Calculated properties

Within revTPSS, Hf$_{2}$Ti$_{4}$SiGeO$_{16}$ [I222, orthorhombic] (remark: doubtful) is found to have a direction-averaged hole mass m$_{h}$ (harmonic mean) of 2.001 mₑ. Within PBEsol, FeWCoNi [Cmme, orthorhombic] is found to have a volume of 12 A^3/atom. ordered InTe₀.₁₂₅S₀.₁₂₅Se₀.₇₅ [R3m] was studied in r2SCAN+D3(BJ), where its cell length a equals 8.079 angstrom and its cell length c equals 25.57 angstrom. Mg$_{2}$CdZn$_{2}$S$_{5}$ [R3m, rhombohedral] was studied in PBE, where its direction-averaged hole mass m$_{h}$ (harmonic mean) equals 0.586 mₑ. the (001) Co2Si-type Ni$_{2}$Ge surface (d$_{slab}$ = 10.9 Å) was studied in LDA (remark: doubtful: it includes the strain energy of another functional's geometry), where its specific surface energy equals 2.4 J m⁻². A (100) film of KMgBi (about 7 Å thick (on the ordered crystal's own axes), with Hg for the outermost K) was studied in HSE06 (remark: doubtful: this k-mesh is coarse for a metal), where its E$_{vac}$ − E$_{F}$ equals 4.4 eV. In$_{4}$P$_{2}$AsSb [Cm, monoclinic] was studied in PBEsol, where its bulk modulus equals 56 GPa. Within r²SCAN, $\mathrm{Ag_{Pb}}$ in CaBi$_{2}$Pb [P4/mmm, tetragonal] (x_Ag = 12.5%) is found to have a cell length a of 5.106 angstrom, a cell length c of 4.641 angstrom, an average nearest-neighbor distance at the 12-coordinate dopant site of 3.401 angstrom and a ΔV/V (per-atom volumes) of -1.482 %. $\mathrm{Mo_{Fe}}$ in oP10-FeB$_{4}$ (1 of 8 replaced) was studied in PBE, where its substitutional energy equals 0.7 eV. A two-dimensional (2D) nanosheet of ordered MoS$_{1.5}$Se$_{0.5}$ [C2/m, monoclinic] (1L) was studied in r2SCAN+D3(BJ), where its cleaving energy equals 0.4 J m⁻². Ga2BSbP2 [P1] was studied in r²SCAN, where its direction-averaged hole mass m$_{h}$ (harmonic mean) equals 0.187 mₑ. Within CHGNet 0.3.0 (machine-learned potential), CoNiZrTiO6 [R3] is found to have a volume of 11 A^3/atom. $\mathrm{Au_{Pd}}$ (site 2 of 3) in Y$_{3}$Pd$_{4}$ [R$\bar{3}$, rhombohedral] (1 of 16 replaced) was studied in MACE-MPA-0 (machine-learned potential), where its substitutional energy equals 0.1 eV. VWN$_{2}$ [P$\bar{6}$m2, hexagonal] was studied in PBE, where its Debye temperature derived from elastic moduli equals 689.2 K. Within r²SCAN, SnGeSi$_{2}$O$_{8}$ [Imm2, orthorhombic] is found to have a density ρ of 5.604 g cm⁻³, an avg. NN distance r$_{NN}$ of 1.802 angstrom, a cell length a of 6.147 angstrom, a b-axis length of 6.307 angstrom, a cell length c of 5.740 angstrom and a Sn–neighbour distance averaged over the 6 closest atoms of 2.005 angstrom. the (100) InI surface [Cmcm, orthorhombic] (d$_{slab}$ = 4.7 Å) was studied in PBE0@PBE, where its conduction band minimum below the vacuum level equals 2.8 eV.